Computed values

Formula & Symmetry & System & Theory & Single-layer E$_{vac}$ − E$_{VBM}$ (E$_{vac}$ − E$_F$ for a metal) [eV] & Vacuum level difference across the freestanding monolayer [eV] & Calculated ΔE$_g$ (free-standing 1L − bulk) [eV] & net sheet magnetisation of a free-standing layer [μB per nm²] & Exfoliation energy normalised by in-plane area [meV/Å²] \\
\hline
trigonal Ti$_{15}$S$_{28}$ & P312, #149 & orbitals: S Ti & r2SCAN+rVV10 & 5.67 & 0.00 & 0.00 & 0 & 18.7 \\